Calculated properties

a short-circuited Mo(110)/wurtzite Al₀.₆₇Sc₀.₃₃N(0001)/Mo(110) capacitor (8 cation planes thick, ordered alloy with zigzag chains of the rarer cation, bcc Mo strained to fit the film, single domain, with Ga in place of all the outermost cations at its top interface, polarized away from the top interface) was studied in PBEsol with a finer k-mesh on r²SCAN+rVV10 geometries (remark: the same calculation in HSE06 missed its lab check; an interface reacted), where its n-type SBH (polarization away from the interface) equals 0.45 eV, its conduction-band offset from the electrode Fermi level (P toward the interface) equals 1.23 eV, its p-type Schottky barrier with polarisation pointing away from the interface equals 2.51 eV and its EF − EV at the interface that the polarisation points towards equals 1.74 eV.